* (100) WMo2O8 surface (space group #12): r2SCAN+U+rVV10 anion-site hydrogen adsorption energy ΔE_ads 0.05 eV
* (010) Na15W4O20 surface (space group #2), on: anion: r2SCAN+U anion-site hydrogen adsorption energy ΔE_ads -2.41 eV
* (101) La4V3SiO16 surface (space group #5), on: anion: r2SCAN+U anion-site hydrogen adsorption energy ΔE_ads -2.93 eV
* CoVO4 (space group Cmcm), (011) surface, on: anion: r2SCAN+U anion-site hydrogen adsorption energy ΔE_ads -1.93 eV